BiNSc$_{3}$ (space group Cmcm) / r2SCAN / elastic shear modulus 51 GPa / Young's modulus E 128 GPa
cadmium monosulfide (space group P6$_{3}$/mmc) / r2SCAN+rVV10 / ΔE$_{f}$ -0.73 eV/atom [observed: CdS (α, wurtzite, P63mc): formation enthalpy -0.748 eV/atom (298 K)]
B$_{16}$La$_{15}$Pt$_{44}$ (space group P4/mmm), C at an interstitial site (C$_{\mathrm{i}}$) / r2SCAN / C binding energy (one added atom) 2.05 eV / relaxation volume Ω$_{rel}$ of an interstitial carbon atom 1.4 Å^3 / net spin moment change of the simulation cell after inserting one carbon atom 0.00 μB
tetragonal silicon(IV) sulfide (space group I-42d), Al dopant on a Si site (AlSi) / r2SCAN, against HSE06's band edges / acceptor ionization energy 0.93 eV / deepest defect transition level, from the nearer of the VBM and CBM 0.93 eV / acceptor-related emission peak energy 2.81 eV / classical capture barrier height in the configuration coordinate diagram 4.24 eV
CaLi$_{4}$Mg$_{2}$N$_{6}$Si$_{2}$(1-10) (space group P-1) / r2SCAN / ionization potential 3.38 eV
thorium ditelluride (space group P-3m1) / r2SCAN+rVV10 / incompressibility 22 GPa
N$_{6}$Re$_{3}$Zn(10-13) (space group P6$_{3}$/mcm) / PBEsol / surface energy γ 1.41 J/m2
Cr$_{3}$NSn (space group P-4m2) / r2SCAN (remark: the magnetic order is undecided) / magnetic moment 0.00 Bohr magnetons per atom
Al$_{15}$IrO$_{40}$Ti$_{8}$ (space group Pm) / HSE06 / ΔE$_{f}$ -3.04 eV/atom
Ca$_{2}$CoFeO$_{5}$ (space group Ima2) / r2SCAN / ΔE$_{f}$ -2.28 eV/atom
CaLaAlO4 (space group I4mm) / HSEsol / V/N 11.8 Å^3/atom
inverse spinel dicadmium stannate (space group P4$_{1}$22) / r2SCAN / magnetic moment 0.00 Bohr magnetons per atom
AlBe$_{3}$CuO$_{5}$ (space group R3m) / r2SCAN / elastic shear modulus 122 GPa / Young's modulus E 306 GPa
BaSr2Sn2O7 (space group P42/mnm), (001) surface / r2SCAN / surface energy γ 0.83 J/m2
Ba$_{3}$Cl$_{2}$O$_{5}$Sc$_{2}$ (space group I4/mmm) / HSE06 / calculated electronic band gap 5.21 eV
Cl$_{2}$F$_{4}$Sr$_{3}$ (space group P4/nmm) / r2SCAN+rVV10 / theoretical density 4.14 g/cm³ / ΔE vs. competing phases 1 meV per atom / energy of cohesion 5.22 eV/atom